Calculated properties

Q: What does ωB97M-V/C-PCM//B3LYP-D4 give for the aqueous cleavage of the Ge-Ge bond of Ge(OGeH3)2(GeH3)-GeH3 (a cluster model of germanium under its native oxide) by water (3 further explicit waters, in pure water, associative path) (remark: this method missed its lab check)?
A: The Gibbs free energy of association of the separated reactants into the reactant complex at 25 °C is 30.5 kJ/mol, the Gibbs free energy of the first intermediate (adduct) relative to the separated reactants at 25 °C is 103.6 kJ/mol, the Gibbs free energy ΔG at 25 °C of the second transition state, in which the Ge–Ge bond breaks, referenced to infinitely separated reactants is 142.0 kJ/mol, the G_rel of intermediate 2 after bond scission and attachment of a new group to the center (25 °C, reference: separated reactants) is 146.4 kJ/mol and the ΔGPC relative to isolated reactants (T = 25 °C) is 6.7 kJ/mol.

Task: estimate the r2SCAN-D4/SMD//B3LYP-D4 result for the aqueous cleavage of the Nb-O bond of NbO(OH)2-ONbO(OH)2 (a cluster model of Nb2O5) by HF2⁻ (3 further explicit waters, etchant at 1 mol/L, a path on which the metal first binds the new group) (remark: this method missed its lab check; includes the metal's uptake of water; the metal may hold too few waters; forms with a further bridge, which can be much lower, were left out).
Answer: Gibbs free energy of association of the separated reactants into the reactant complex at 25 °C -32.7 kJ/mol, Gibbs free energy of TS2 (Nb–F bond formation) relative to the separated reactants at 25 °C -54.2 kJ/mol, Gibbs free energy of the second intermediate (bond intact, new non-water ligand on the metal) relative to the separated reactants at 25 °C -107.2 kJ/mol and ΔGPC relative to isolated reactants (T = 25 °C) -80.9 kJ/mol

Task: estimate the PBE0-D3(BJ)/SMD//B3LYP-D4 result for the aqueous oxidation of the Si-Si bond of SiH(OH)-SiH2 in the ring SiH(OH)(SiH2)3 (a cluster model of amorphous silicon) by H2O2 (3 further explicit waters, etchant at 1 mol/L, multistep oxidation) (remark: this method missed its lab check).
Answer: Gibbs free energy of association of the separated reactants into the reactant complex at 25 °C 21.8 kJ/mol, ΔGIM relative to the sum of the isolated reactants (adduct intermediate, T = 25 °C) 56.7 kJ/mol, relative Gibbs energy of TS2 at 25 °C (forming Si–O, breaking Si–Si and O–O, 4 H transfers, separated reactants = 0) 65.7 kJ/mol and ΔGPC relative to isolated reactants (T = 25 °C) -516.4 kJ/mol

Q: What does LC-ωPBE-D3(BJ)/SMD//B3LYP-D4 give for the aqueous cleavage of the Si-Si bond of SiF3-SiH2CH3 (a cluster model of carbon-doped silicon) by water (3 further explicit waters, in pure water, associative path) (remark: this method missed its lab check)?
A: The Gibbs free energy of association of the separated reactants into the reactant complex at 25 °C is 23.2 kJ/mol, the relative Gibbs energy of TS1 (Si-O formation, 25 °C, separated reactants taken as zero) is 22.3 kJ/mol, the Gibbs free energy of the first intermediate (adduct) relative to the separated reactants at 25 °C is 16.6 kJ/mol, the Gibbs free energy of TS2 (Si–O bond formation) relative to the separated reactants at 25 °C is 47.8 kJ/mol, the G_rel of intermediate 2 (adduct, 25 °C, reference: reactants at infinite separation) is 39.3 kJ/mol and the Gibbs energy of the third transition state relative to the separated reactants (Si-Si breaks and H transfer, 25 °C) is 132.6 kJ/mol.

Task: estimate the PBE0-D3(BJ)/SMD//B3LYP-D4 result for Si–N bond cleavage in Si(OH)3-N(CH3)SiH3 (a cluster model of SiCN) by HF in aqueous solution (3 further explicit waters, etchant at 1 mol/L, associative path) (remark: this method missed its lab check).
Answer: Gibbs free energy of association of the separated reactants into the reactant complex at 25 °C 18.9 kJ/mol, relative Gibbs energy of TS1 (Si-F formation, 25 °C, separated reactants taken as zero) 42.2 kJ/mol, ΔGIM relative to the sum of the isolated reactants (adduct intermediate, T = 25 °C) -12.0 kJ/mol, ΔG_TS2 relative to the free reactants (Si-N breaking, T = 25 °C) -2.4 kJ/mol and ΔGPC relative to isolated reactants (T = 25 °C) -41.6 kJ/mol

Q: What does LC-ωPBE-D3(BJ)/SMD//B3LYP-D4 give for the aqueous cleavage, by acid hydrolysis with H3O⁺, of the Ti-O bond of TiF3-OSi(OH)3 in a cluster model of titanium silicate (3 further explicit waters, etchant at 1 mol/L, hydrolysis) (remark: this method missed its lab check; includes the metal's uptake of water; the metal may hold too few waters; forms with a further bridge, which can be much lower, were left out)?
A: The Gibbs free energy of association of the separated reactants into the reactant complex at 25 °C is -1.8 kJ/mol, the free energy change from the separate reactants to the Ti-O bond-breaking transition state at 25 °C is 48.3 kJ/mol and the ΔGPC relative to isolated reactants (T = 25 °C) is -0.9 kJ/mol.

Task: estimate the DLPNO-CCSD(T)/CBS//B3LYP-D4 plus ωB97M-V/SMD solvation result for aqueous-phase hydrolysis of the Si–C linkage in Si(OH)F2-CH3, a cluster mimicking a low-dielectric-constant organosilicate, with the assistance of NH3 (3 further explicit waters, etchant at 1 mol/L, associative path) (remark: this method missed its lab check).
Answer: Gibbs free energy of association of the separated reactants into the reactant complex at 25 °C 13.0 kJ/mol, free energy of TS1 (Si–O formation with H transfer) relative to the isolated reactants at 25 °C 53.4 kJ/mol, ΔGIM relative to the sum of the isolated reactants (adduct intermediate, T = 25 °C) 13.8 kJ/mol, Gibbs free energy of TS2 (Si–C bond cleavage with H transfer) relative to the separated reactants at 25 °C 158.9 kJ/mol and ΔGPC relative to isolated reactants (T = 25 °C) -77.0 kJ/mol

Task: estimate the ωB97M-V/SMD//B3LYP-D4 result for Ge–O bond cleavage in Ge(OH)3-OSiH3 (a cluster model of SiGe oxide) by HF in aqueous solution (4 further explicit waters, etchant at 1 mol/L, associative path) (remark: this method missed its lab check).
Answer: Gibbs free energy of association of the separated reactants into the reactant complex at 25 °C 24.2 kJ/mol, relative Gibbs energy of TS1 (Ge-F formation, 25 °C, separated reactants taken as zero) 38.9 kJ/mol, Gibbs free energy of the first intermediate (adduct) relative to the separated reactants at 25 °C 21.7 kJ/mol, relative Gibbs energy of TS2 (hydrogen transfer, 25 °C, separated reactants as zero) 23.7 kJ/mol, G_rel of intermediate 2 (adduct, 25 °C, reference: reactants at infinite separation) 22.6 kJ/mol and free energy of the third transition state (Ge-O bond breaking) with respect to the isolated reactants at 25 °C 29.9 kJ/mol

Task: estimate the PBE0-D3(BJ)/SMD//B3LYP-D4 result for the aqueous oxidation of the Si-Si bond of Si(OH)F-Si on an edge of a ten-atom cage cut from silicon and capped with H, as on a (100) face (a cluster model of silicon) by H2O2 with NH3 (3 further explicit waters, etchant at 1 mol/L, its parts already together, multistep oxidation) (remark: this method missed its lab check).
Answer: Gibbs free energy of association of the separated reactants into the reactant complex at 25 °C -0.8 kJ/mol, free energy of TS1 (Si–O formation with H transfer) relative to the isolated reactants at 25 °C 45.4 kJ/mol, ΔGIM relative to the sum of the isolated reactants (adduct intermediate, T = 25 °C) 7.6 kJ/mol, ΔG(TS2) vs. separated reactants (Si–O formation, Si–Si and O–O scission, H transfer, 25 °C) 12.7 kJ/mol and ΔGPC relative to isolated reactants (T = 25 °C) -498.8 kJ/mol

Q: What does r2SCAN-D4/SMD//B3LYP-D4 give for the aqueous cleavage of the Si-Si bond of Si(OH)3-Si(GeH3)3 (a cluster model of SiGe) by F⁻ (3 further explicit waters, etchant at 1 mol/L, associative path) (remark: this method missed its lab check)?
A: The Gibbs free energy of association of the separated reactants into the reactant complex at 25 °C is 5.0 kJ/mol, the relative Gibbs energy of TS1 (Si-F formation, 25 °C, separated reactants taken as zero) is 38.7 kJ/mol, the Gibbs free energy of the first intermediate (adduct) relative to the separated reactants at 25 °C is 21.9 kJ/mol, the Gibbs free energy ΔG at 25 °C of the second transition state, in which the Si–Si bond breaks, referenced to infinitely separated reactants is 31.3 kJ/mol, the G_rel of intermediate 2 after bond scission and attachment of a new group to the center (25 °C, reference: separated reactants) is -7.9 kJ/mol and the Gibbs free energy of TS3 (H transfer) relative to the separated reactants at 25 °C is -3.4 kJ/mol.

Q: What does LC-ωPBE-D3(BJ)/SMD//B3LYP-D4 give for the Si etch reaction in which HF(aq) and H3O⁺(aq) cleave the Si-Si bond of the model cluster Si(SiH3)3-SiH3 (3 further explicit waters, etchant at 1 mol/L, its parts already together, direct path with no adduct) (remark: this method missed its lab check)?
A: The Gibbs free energy of association of the separated reactants into the reactant complex at 25 °C is 30.9 kJ/mol, the Gibbs energy of activation Δ‡G at 25 °C referenced to the separated reactants (Si–F bond making, Si–Si bond breaking, 3 hydrogen transfers) is 186.5 kJ/mol and the ΔGPC relative to isolated reactants (T = 25 °C) is -14.1 kJ/mol.

Q: What does ωB97M-V/C-PCM//B3LYP-D4 give for oxalic-acid-induced rupture of the Sn-O linkage in the Sn(OH)3-OSn(OH)3 cluster (a model of SnO2) in aqueous solution (3 further explicit waters, etchant at 1 mol/L, a path on which the metal first binds the new group) (remark: this method missed its lab check; includes the metal's uptake of water; the metal may hold too few waters; forms with a further bridge, which can be much lower, were left out)?
A: The Gibbs free energy of association of the separated reactants into the reactant complex at 25 °C is -66.8 kJ/mol, the relative Gibbs energy of TS1 (Sn-O formation, 25 °C, separated reactants taken as zero) is -65.9 kJ/mol, the relative free energy ΔG of IM1 at 25 °C (bond still intact, new ligand other than water at the metal centre, separated reactants taken as zero) is -98.6 kJ/mol, the Gibbs free energy of TS2 (Sn–O bond formation) relative to the separated reactants at 25 °C is -79.0 kJ/mol, the Gibbs free energy of the second intermediate (bond intact, new non-water ligand on the metal) relative to the separated reactants at 25 °C is -152.8 kJ/mol and the ΔGPC relative to isolated reactants (T = 25 °C) is -123.5 kJ/mol.

Q: What does r2SCAN-D4/SMD//B3LYP-D4 give for W–O bond cleavage in WO2(OH)-OWO2OH (a cluster model of WO3) by HF in aqueous solution (2 further explicit waters, etchant at 1 mol/L, a path on which the metal first binds the new group) (remark: this method missed its lab check; includes the metal's uptake of water; the metal may hold too few waters; forms with a further bridge, which can be much lower, were left out)?
A: The Gibbs free energy of association of the separated reactants into the reactant complex at 25 °C is -17.5 kJ/mol, the free energy of TS1 (W–F formation with H transfer) relative to the isolated reactants at 25 °C is -18.3 kJ/mol, the relative free energy ΔG of IM1 at 25 °C (bond still intact, new ligand other than water at the metal centre, separated reactants taken as zero) is -48.2 kJ/mol, the TS2 free energy vs. free reactants (2 H transfers, 25 °C) is -10.9 kJ/mol, the Gibbs free energy of the second intermediate (bond intact, new non-water ligand on the metal) relative to the separated reactants at 25 °C is -32.8 kJ/mol and the ΔGPC relative to isolated reactants (T = 25 °C) is -31.1 kJ/mol.

Q: What does PBE0-D3(BJ)/SMD//B3LYP-D4 give for the HCl-assisted oxidation by H2O2 in water of the Si-Ge bond in a SiH2(OH)-GeH3 cluster representing SiGe (3 further explicit waters, etchant at 1 mol/L, its parts already together, multistep oxidation) (remark: this method missed its lab check)?
A: The Gibbs free energy of association of the separated reactants into the reactant complex at 25 °C is 14.5 kJ/mol, the Gibbs activation energy ΔG‡ of TS1 measured from the separate reactants (2 H transfers with formation of the Si-O bond, 25 °C) is 49.4 kJ/mol, the ΔGIM relative to the sum of the isolated reactants (adduct intermediate, T = 25 °C) is 40.7 kJ/mol, the ΔG_TS2 relative to the separated reactants, concerted Ge-O formation, Si-Ge and O-O scission and 2 H transfers, 25 °C is 70.3 kJ/mol and the ΔGPC relative to isolated reactants (T = 25 °C) is -438.0 kJ/mol.

Task: estimate the PBE0-D3(BJ)/SMD//B3LYP-D4 result for the aqueous cleavage of the B-O bond of B(OH)2-OSi(OH)3 (a cluster model of borosilicate glass) by F⁻ (1 further explicit water, etchant at 1 mol/L, associative path) (remark: this method missed its lab check; with so few waters the separated reactants lie too high, so the etchant seems too reactive).
Answer: Gibbs free energy of association of the separated reactants into the reactant complex at 25 °C -35.7 kJ/mol, relative Gibbs energy of TS1 (B-F formation, 25 °C, separated reactants taken as zero) 6.0 kJ/mol, ΔGIM relative to the sum of the isolated reactants (adduct intermediate, T = 25 °C) -34.2 kJ/mol, ΔG_TS2 relative to the free reactants (B-O breaking, T = 25 °C) 45.6 kJ/mol and ΔGPC relative to isolated reactants (T = 25 °C) -30.3 kJ/mol

Q: What does ωB97M-V/C-PCM//B3LYP-D4 give for the aqueous cleavage of the Si-Si bond of SiF3-SiH3 (a cluster model of silicon) by acid hydrolysis with H3O⁺ (3 further explicit waters, etchant at 1 mol/L, associative path) (remark: this method missed its lab check; probably too high, as the hydronium must stay beside the bond)?
A: The Gibbs free energy of association of the separated reactants into the reactant complex at 25 °C is 43.8 kJ/mol, the free energy of TS1 (Si–O formation with H transfer) relative to the isolated reactants at 25 °C is 112.8 kJ/mol, the ΔGIM relative to the sum of the isolated reactants (adduct intermediate, T = 25 °C) is 89.0 kJ/mol, the free-energy change at 25 °C on going from the separated reactants to the second transition state (in which Si–Si breaks and H is transferred) is 202.8 kJ/mol and the ΔGPC relative to isolated reactants (T = 25 °C) is -50.2 kJ/mol.

Task: estimate the ωB97M-V/SMD//B3LYP-D4 result for the aqueous Zr(OH)3-OZr(OH)3 + F⁻ reaction (Zr–O cleavage, ZrO2 cluster model) (2 further explicit waters, etchant at 1 mol/L, a path on which the metal first binds the new group) (remark: this method missed its lab check; includes the metal's uptake of water; the metal may hold too few waters; forms with a further bridge, which can be much lower, were left out).
Answer: Gibbs free energy of association of the separated reactants into the reactant complex at 25 °C -39.8 kJ/mol, relative Gibbs energy of TS1 (Zr-F formation, 25 °C, separated reactants taken as zero) -23.7 kJ/mol, relative free energy ΔG of IM1 at 25 °C (bond still intact, new ligand other than water at the metal centre, separated reactants taken as zero) -87.0 kJ/mol, relative Gibbs energy of TS2 (hydrogen transfer, 25 °C, separated reactants as zero) -38.9 kJ/mol, Gibbs free energy of the second intermediate (bond intact, new non-water ligand on the metal) relative to the separated reactants at 25 °C -89.1 kJ/mol and free energy of the third transition state (Zr-O bond breaking) with respect to the isolated reactants at 25 °C -35.5 kJ/mol

Task: estimate the ωB97M-V/SMD//B3LYP-D4 result for F⁻ attack on the germanium model cluster GeH2(GeH3)-GeH3 with Ge–Ge bond rupture in aqueous solution (no further explicit waters, etchant at 1 mol/L, direct path with no adduct) (remark: this method missed its lab check; with so few waters the separated reactants lie too high, so the etchant seems too reactive).
Answer: Gibbs free energy of association of the separated reactants into the reactant complex at 25 °C 16.5 kJ/mol and ΔGPC relative to isolated reactants (T = 25 °C) 55.1 kJ/mol

Task: estimate the LC-ωPBE-D3(BJ)/SMD//B3LYP-D4 result for Zr–O bond cleavage in Zr(OH)2F-OZr(OH)3 (a cluster model of ZrO2) by HF together with H3O⁺ in aqueous solution (3 further explicit waters, etchant at 1 mol/L, its parts already together, a path on which the metal first binds the new group) (remark: this method missed its lab check; includes the metal's uptake of water; the metal may hold too few waters; forms with a further bridge, which can be much lower, were left out).
Answer: Gibbs free energy of association of the separated reactants into the reactant complex at 25 °C -137.8 kJ/mol, TS2 free energy vs. free reactants (2 H transfers, 25 °C) -133.0 kJ/mol and free energy of the third transition state (Zr-O bond breaking) with respect to the isolated reactants at 25 °C -122.9 kJ/mol

Q: What does PBE0-D3(BJ)/SMD//B3LYP-D4 give for the Si-Ge oxidation reaction of Si(OH)3-Ge(SiH3)3 (a molecular model of SiGe) with aqueous peroxyacetic acid (3 further explicit waters, etchant at 1 mol/L, multistep oxidation) (remark: this method missed its lab check)?
A: The Gibbs free energy of association of the separated reactants into the reactant complex at 25 °C is 11.5 kJ/mol, the free energy of TS1 (Si–O formation with H transfer) relative to the isolated reactants at 25 °C is 70.7 kJ/mol, the ΔGIM relative to the sum of the isolated reactants (adduct intermediate, T = 25 °C) is 56.3 kJ/mol, the Gibbs free energy of TS2 (Ge–O bond formation, Si–Ge and O–O bond cleavage) relative to the separated reactants at 25 °C is 61.2 kJ/mol and the ΔGPC relative to isolated reactants (T = 25 °C) is -424.7 kJ/mol.

Q: What does r2SCAN-D4/SMD//B3LYP-D4 give for Si-Si bond oxidation by H2O2 in water (silicon cluster model Si(SiH3)2(OH)-SiH3) (4 further explicit waters, etchant at 1 mol/L, multistep oxidation) (remark: this method missed its lab check)?
A: The Gibbs free energy of association of the separated reactants into the reactant complex at 25 °C is 14.9 kJ/mol, the ΔGIM relative to the sum of the isolated reactants (adduct intermediate, T = 25 °C) is 63.2 kJ/mol, the ΔG(TS2) vs. separated reactants (Si–O formation, Si–Si and O–O scission, H transfer, 25 °C) is 59.1 kJ/mol and the ΔGPC relative to isolated reactants (T = 25 °C) is -489.0 kJ/mol.

Task: estimate the LC-ωPBE-D3(BJ)/SMD//B3LYP-D4 result for the aqueous cleavage of the B-O bond of BF2-OSi(OH)3 (a cluster model of borosilicate glass) by F⁻ with NH4⁺ (3 further explicit waters, etchant at 1 mol/L, its parts already together, associative path) (remark: this method missed its lab check).
Answer: Gibbs free energy of association of the separated reactants into the reactant complex at 25 °C 14.8 kJ/mol, ΔGIM relative to the sum of the isolated reactants (adduct intermediate, T = 25 °C) -51.4 kJ/mol, Gibbs energy of the second transition state relative to the separated reactants (B-F forms, B-O breaks and H transfer, 25 °C) 35.0 kJ/mol and ΔGPC relative to isolated reactants (T = 25 °C) -63.3 kJ/mol

Task: estimate the LC-ωPBE-D3(BJ)/SMD//B3LYP-D4 result for the aqueous cleavage of the Si-H bond of Si-H on the dimer of a nine-atom cage cut from Si(100) and capped with H (a cluster model of silicon) by NH2O⁻ (3 further explicit waters, etchant at 1 mol/L, associative path) (remark: this method missed its lab check).
Answer: Gibbs free energy of association of the separated reactants into the reactant complex at 25 °C 23.3 kJ/mol, relative Gibbs energy of TS1 (Si-O formation, 25 °C, separated reactants taken as zero) 31.0 kJ/mol, ΔGIM relative to the sum of the isolated reactants (adduct intermediate, T = 25 °C) 18.8 kJ/mol, Gibbs energy change from the separated reactants to transition state 2 (Si–H bond scission accompanied by hydrogen transfer) at 25 °C 83.4 kJ/mol and ΔGPC relative to isolated reactants (T = 25 °C) -30.6 kJ/mol

Q: What does LC-ωPBE-D3(BJ)/SMD//B3LYP-D4 give for the Si–Si oxidation reaction between the HO2⁻ anion and the Si(SiH3)(OH)2–SiH3 molecular cluster model of silicon in water (6 further explicit waters, etchant at 1 mol/L, multistep oxidation) (remark: this method missed its lab check)?
A: The Gibbs free energy of association of the separated reactants into the reactant complex at 25 °C is -14.2 kJ/mol, the relative Gibbs energy of TS1 (Si-O formation, 25 °C, separated reactants taken as zero) is 25.8 kJ/mol, the ΔGIM relative to the sum of the isolated reactants (adduct intermediate, T = 25 °C) is 12.9 kJ/mol, the ΔG(TS2) vs. separated reactants (Si–O formation, Si–Si and O–O scission, H transfer, 25 °C) is 47.6 kJ/mol and the ΔGPC relative to isolated reactants (T = 25 °C) is -547.1 kJ/mol.

Q: What does PBE0-D3(BJ)/SMD//B3LYP-D4 give for Si-O hydrolysis of SiF3-OHf(OH)3(aq) by H2O (Hf silicate cluster) (3 further explicit waters, in pure water, associative path) (remark: this method missed its lab check; includes the metal's uptake of water; the metal may hold too few waters; forms with a further bridge, which can be much lower, were left out)?
A: The Gibbs free energy of association of the separated reactants into the reactant complex at 25 °C is -36.2 kJ/mol, the free energy of TS1 (Si–O formation with H transfer) relative to the isolated reactants at 25 °C is -6.1 kJ/mol, the Gibbs free energy of the first intermediate (adduct) relative to the separated reactants at 25 °C is -39.3 kJ/mol, the TS2 free energy vs. free reactants (2 H transfers, 25 °C) is -1.1 kJ/mol, the G_rel of intermediate 2 (adduct, 25 °C, reference: reactants at infinite separation) is -19.3 kJ/mol and the Gibbs energy ΔG of transition state 3 (silicon–oxygen bond formation) at 25 °C with respect to the reactants at infinite separation is 2.3 kJ/mol.

Q: What does PBE0-D3(BJ)/SMD//B3LYP-D4 give for the aqueous cleavage of the Ga-O bond of Ga(OH)2(H2O)-OGa(OH)2(H2O) (a cluster model of Ga2O3) by H3PO4 (3 further explicit waters, etchant at 1 mol/L, a path on which the metal first binds the new group) (remark: this method missed its lab check; includes the metal's uptake of water; the metal may hold too few waters; forms with a further bridge, which can be much lower, were left out)?
A: The Gibbs free energy of association of the separated reactants into the reactant complex at 25 °C is -30.1 kJ/mol, the relative Gibbs energy of TS1 (Ga-O formation, 25 °C, separated reactants taken as zero) is -4.7 kJ/mol, the ΔG of the intermediate vs. separated reactants (bond intact, new ligand other than H2O on the metal, 25 °C) is -38.6 kJ/mol and the ΔG_TS2 relative to the free reactants (Ga-O breaking, T = 25 °C) is -23.6 kJ/mol.

Q: What does LC-ωPBE-D3(BJ)/SMD//B3LYP-D4 give for the aqueous cleavage of the Si-C bond of SiF3-CH=CH2 (a cluster model of a low-k film, as made or after a plasma) by F⁻ (3 further explicit waters, etchant at 1 mol/L, associative path) (remark: this method missed its lab check)?
A: The Gibbs free energy of association of the separated reactants into the reactant complex at 25 °C is 34.3 kJ/mol, the Gibbs free energy of the first intermediate (adduct) relative to the separated reactants at 25 °C is -7.3 kJ/mol, the Gibbs free energy of TS2 (Si–O bond formation) relative to the separated reactants at 25 °C is 16.6 kJ/mol, the G_rel of intermediate 2 (adduct, 25 °C, reference: reactants at infinite separation) is 11.2 kJ/mol, the Gibbs energy of the third transition state relative to the separated reactants (Si-C breaking and H transfer, 25 °C) is 104.4 kJ/mol and the ΔGPC relative to isolated reactants (T = 25 °C) is -102.1 kJ/mol.

Task: estimate the r2SCAN-D4/SMD//B3LYP-D4 result for the Si–H bond-breaking reaction of SiH2(GeH3)–H, a cluster model for SiGe, with NH2O⁻(aq) (3 further explicit waters, etchant at 1 mol/L, associative path) (remark: this method missed its lab check).
Answer: Gibbs free energy of association of the separated reactants into the reactant complex at 25 °C 28.4 kJ/mol, ΔGIM relative to the sum of the isolated reactants (adduct intermediate, T = 25 °C) 7.3 kJ/mol, Gibbs energy change from the separated reactants to transition state 2 (Si–H bond scission accompanied by hydrogen transfer) at 25 °C 60.7 kJ/mol and ΔGPC relative to isolated reactants (T = 25 °C) -52.4 kJ/mol

Q: What does PBE0-D3(BJ)/SMD//B3LYP-D4 give for the aqueous cleavage of the Si-O bond of Si(OH)3-OAs(OH)2 (a cluster model of arsenic-doped oxide) by OH⁻ with N(CH3)4⁺ (3 further explicit waters, etchant at 1 mol/L, its parts already together, associative path) (remark: this method missed its lab check)?
A: The Gibbs free energy of association of the separated reactants into the reactant complex at 25 °C is -29.1 kJ/mol, the free energy of TS1 (Si–O formation with H transfer) relative to the isolated reactants at 25 °C is 18.6 kJ/mol, the ΔGIM relative to the sum of the isolated reactants (adduct intermediate, T = 25 °C) is 6.0 kJ/mol, the ΔG_TS2 relative to the free reactants (Si-O breaking, T = 25 °C) is 16.8 kJ/mol and the ΔGPC relative to isolated reactants (T = 25 °C) is -25.5 kJ/mol.

Task: estimate the r2SCAN-D4/SMD//B3LYP-D4 result for Si-Si scission by OH⁻(aq) (Si model cluster: SiF3-Si(OH)3) (3 further explicit waters, etchant at 1 mol/L, associative path) (remark: this method missed its lab check).
Answer: Gibbs free energy of association of the separated reactants into the reactant complex at 25 °C -38.9 kJ/mol, Gibbs activation energy ΔG‡ of TS1 measured from the separate reactants (2 H transfers with formation of the Si-O bond, 25 °C) -28.9 kJ/mol, ΔGIM relative to the sum of the isolated reactants (adduct intermediate, T = 25 °C) -75.7 kJ/mol, free-energy change at 25 °C on going from the separated reactants to the second transition state (in which Si–Si breaks and H is transferred) 19.8 kJ/mol and ΔGPC relative to isolated reactants (T = 25 °C) -209.3 kJ/mol

Q: What does r2SCAN-D4/SMD//B3LYP-D4 give for Si–O scission (cluster: Si(CH3)(OH)2-OSiH3, model for: low-k SiCOH, etchant: aq. F⁻) (1 further explicit water, etchant at 1 mol/L, associative path) (remark: this method missed its lab check; with so few waters the separated reactants lie too high, so the etchant seems too reactive)?
A: The Gibbs free energy of association of the separated reactants into the reactant complex at 25 °C is -24.4 kJ/mol, the relative Gibbs energy of TS1 (Si-F formation, 25 °C, separated reactants taken as zero) is 8.6 kJ/mol, the ΔGIM relative to the sum of the isolated reactants (adduct intermediate, T = 25 °C) is 0.1 kJ/mol, the ΔG_TS2 relative to the free reactants (Si-O breaking, T = 25 °C) is 17.5 kJ/mol and the ΔGPC relative to isolated reactants (T = 25 °C) is -16.1 kJ/mol.

Task: estimate the PBE0-D3(BJ)/SMD//B3LYP-D4 result for the aqueous cleavage of the Sc-N bond of ScCl2(H2O)-NHSc(OH)2(H2O) (a cluster model of ScN) by F⁻ (3 further explicit waters, etchant at 1 mol/L, a path on which the metal first binds the new group) (remark: this method missed its lab check; includes the metal's uptake of water; the metal may hold too few waters; forms with a further bridge, which can be much lower, were left out).
Answer: Gibbs free energy of association of the separated reactants into the reactant complex at 25 °C -68.2 kJ/mol, relative Gibbs energy of TS1 (Sc-F formation, 25 °C, separated reactants taken as zero) -36.4 kJ/mol, ΔG of the intermediate vs. separated reactants (bond intact, new ligand other than H2O on the metal, 25 °C) -89.9 kJ/mol, ΔG(separated reactants → TS2) for Sc–N bond cleavage with transfer of hydrogen at 25 °C -35.1 kJ/mol and ΔGPC relative to isolated reactants (T = 25 °C) -149.4 kJ/mol